DFT results

When NdTiNbO6 (P212121, No. 19) is calculated with r²SCAN, the static dielectric constant is 73.8. In experiments on NdTiNbO6 (aeschynite, Pnma), the static permittivity is 52 (ceramic, at microwave frequency).
We ran r²SCAN on KAlMo2O8 (P-3m1) and found that its static dielectric constant is 6.6.
When V2Mo2O11 (C2, No. 5) is calculated with r²SCAN+rVV10, the static dielectric constant is 41.5.
We ran r²SCAN on Na2WO4 (C2/c, No. 15) and found that its static dielectric constant is 9.0. Experimentally, Na2WO4 (Fd-3m) has a static permittivity of 5.7 (ceramic, microwave frequency, cold sintered, optimized sintering and heat treatment).
We ran r²SCAN+rVV10 on KB3O5 (Cm, No. 8) and found that its static dielectric constant is 4.3.
When BaAg2Se2 (I41/amd, No. 141) is calculated with r²SCAN+rVV10, the static dielectric constant is 13.7.
When CaPb2S3 (P-3m1, No. 164) is calculated with r²SCAN, the static dielectric constant is 51.3.
We ran r²SCAN on Lu3GaZr2F20 (P1, No. 1) and found that its static dielectric constant is 6.5.